First-principles data

When Fe_Mn in AlF5Mn (Cmcm) (1 out of 6) is calculated with r2SCAN, the lattice constant a is 3.584 Å, the lattice constant b is 9.855 Å, the lattice constant c is 9.485 Å, the mean distance from the doped site to its 6 nearest neighbours is 2.109 Å and the change in volume per atom is -0.567 %. We ran PBEsol on the (100) AuSe4Y5 surface (I4/m) (t_film = 13.6 Å) and found that its work function is 2.91 eV. When GaOSr3 (Pm-3m) is calculated with r2SCAN, the Poisson's ratio (Hill average) is 0.278, the longitudinal speed of sound in a polycrystal is 4.149 km/s, the transverse speed of sound in a polycrystal is 2.301 km/s and the elastic Debye temperature is 255.0 K. When Al2In2N3P (Pm) (ε_biaxial = -2.4%, strain plane (001) in the ordered-cell basis) is calculated with PBEsol, the lattice constant a is 5.666 Å, the lattice constant b is 3.344 Å and the lattice constant c is 6.144 Å. We ran r2SCAN on the (100) CaMg2Zn9 surface (C2/m) (t_film = 12.7 Å) and found that its surface energy is 1.01 J/m². When O4Sr2V (I4/mmm) is measured, a = 3.834, c = 12.57 Å (tetragonal, polycrystal, powder X-ray diffraction). When α-O4Sr2V is calculated with r2SCAN, the lattice constant a is 3.801 Å, the lattice constant c is 12.72 Å, the density is 5.243 g/cm³, the mean distance to the nearest neighbour is 2.100 Å and the shortest distance between two atoms is 1.901 Å. We ran HSE06 on Rh substituting for Ru in Mg2RuH4 (Cmcm) (1 in 8) and found that its calculated widest gap near the Fermi level is 1.441 eV and its calculated gap between filled and empty levels is 0.000 eV. When the (010) surface of YSc5P6 (C2/m) (11.3 Å film) is calculated with PET-MAD-S 1.6 (machine-learned potential), the surface energy is 1.68 J/m². We ran PBEsol+SOC on IrLa6O14Rh (C2/m) (remark: doubtful) and found that its net magnetic moment is 0.00 μB per atom. When Ag_Cu in Ca2CuLa (P4mm) (1 out of 8) is calculated with PBEsol, the substitution energy is -0.36 eV. We ran PBEsol on neutral B_i in Ag5La (F-43m) (in the lanthanum-rich limit, using a cell of 24 atoms) and found that its formation energy is 2.02 eV. We ran r2SCAN+rVV10 on Zn_Au in Au2In2Pd3 (R-3m) (1 out of 8) and found that its density of states within about 0.4 eV of the Fermi level is 0.328 states/eV per atom. When Cu4Ga4Y3 (Immm) is calculated with PET-MAD-S 1.6 (machine-learned potential), the formation energy is -0.51 eV per atom. When a nanosheet of MoSe2Te2W (Cm) (layer count 2) is calculated with r2SCAN+D3(BJ), the cleavage energy is 0.44 J/m². We ran BEEF-vdW on the (100) surface of MgCd2Hg2S5 (Imm2) (8.2 Å film) (remark: doubtful: it includes the strain energy of another functional's geometry) and found that its surface energy is 0.37 J/m². We ran PBEsol on Br_S in tetragonal AsCu3S4 (1 out of 16) and found that its density of states within about 0.4 eV of the Fermi level is 0.367 states/eV per atom. We ran PBEsol on the (010) Al2CuMgPd2Y3 surface (Amm2) (t_film = 18.5 Å) and found that its work function is 3.08 eV. We ran r2SCAN on a (110)-cut slab of Al2Ca4N (film thickness ~8 Å, plane indexed on the ordered lattice, Mg replacing the outermost Ca atoms) and found that its work function is 3.39 eV. When Al3CuGa2Y3 (P-62m) is calculated with PBEsol, the density of states within about 0.2 eV of the Fermi level is 0.440 states/eV per atom, the shear modulus (Hill average) is 59.82 GPa, the Young's modulus (Hill average) is 146.1 GPa, the elastic constant C11 is 145.9 GPa, the elastic constant C12 is 54.02 GPa and the elastic constant C13 is 58.77 GPa. When neutral V_Hf in HfSe8SnZr2 (P-3m1) (calculated in a cell of 48 atoms) is calculated with r2SCAN+D3(BJ) (remark: doubtful: the cell, or its vacuum, may be too small for this result), the mean outward shift of the defect site's first shell of neighbours is 0.238 Å and the largest shift of a host atom is 1.093 Å. We ran r2SCAN on C4Mo2TiZr (C2/m) and found that its density of states within about 0.2 eV of the Fermi level is 0.316 states/eV per atom. We ran r2SCAN+D3(BJ)-ATM on the (110) surface of Rh2ZnGe (P4/mmm) (6.4 Å film) and found that its surface energy is 1.49 J/m². When AgCu4Zn5 (P4/mmm) is calculated with r2SCAN+D3(BJ)-ATM, the volume is 12.9 Å³ per atom. When neutral O_i in hexagonal H3LaO3 (calculated in a cell of 28 atoms) is calculated with PBEsol, the calculated widest gap near the Fermi level is 3.884 eV and the calculated gap between filled and empty levels is 3.884 eV.